Calculated properties

Formula & Space group & Case & Method & Remark & Result \\
\hline
Ti$_{3}$Cu$_{3}$O (titanium copper oxide) & Fd$\bar{3}$m & - & r²SCAN & - & ΔH$_{f}$ -0.9 eV atom⁻¹ \\
Pb$_{10}$Mg$_{2}$Te$_{3}$Se$_{6}$S$_{3}$ & I4/mmm & - & GW (G₀W₀@r2SCAN) & - & calculated band gap 0.6 eV \\
Sc3In3Sb2Te4 & P-1 & - & SevenNet-l3i5 (machine-learned potential) & - & volume 29 Å³/atom \\
Cu3Au-type MnPd$_{3}$ & - & neutral Mn vacancy, 32-atom cell & r²SCAN & - & density of electronic states g(E) within roughly 0.4 eV on either side of the Fermi level 0.753 states/eV per atom; spin polarization near E$_{F}$ -26.64 %; total magnetization of the cell 36.99 μB; maximum site-projected spin moment 4.308 μB \\
intermetallic AuAg$_{4}$(110) & I4/mmm & 6.1 Å film & r2SCAN+SOC & doubtful & density of electronic states g(E) within roughly 0.2 eV on either side of the Fermi level 0.321 states/eV per atom \\
BaPbZr2O6 & Cm & N substituting for O (site 2 of 4), 1 in 24 & DD-r2SCANH & doubtful & calculated largest E$_{g}$ near the Fermi energy 2.651 eV \\
intermetallic Pd$_{7}$Cu$_{4}$Ga & P$\bar{3}$m1 & Ag-on-Pd substitution (next to 6 Cu and 8 Pd), 1 in 21 & GGA-PBEsol & - & ΔE$_{sub}$ 0.0 eV \\
SrRh$_{2}$B$_{2}$N & I4/mmm & neutral N vacancy, 30-atom cell, from the pure elements & PET-OMAD-S (machine-learned potential) & - & ΔE$_{f}$ 1.9 eV \\
intermetallic MgCu$_{4}$In & F$\bar{4}$3m & Al-on-In substitution, 1 in 4 & SG4 & - & density of electronic states g(E) within roughly 0.4 eV on either side of the Fermi level 0.399 states/eV per atom \\
Pd3Se2 & Cmcm & - & SOGGA & - & density of electronic states g(E) within roughly 0.2 eV on either side of the Fermi level 0.639 states/eV per atom \\
Ru$_{2}$B$_{3}$ (ruthenium boride) & P6$_{3}$/mmc & Os-on-Ru substitution, 1 in 16 & r²SCAN & - & density of electronic states g(E) within roughly 0.4 eV on either side of the Fermi level 0.192 states/eV per atom \\
SrCa2Al & P4/mmm & - & LDA & - & elastic-constant Debye temperature T$_{D}$ 246.6 K \\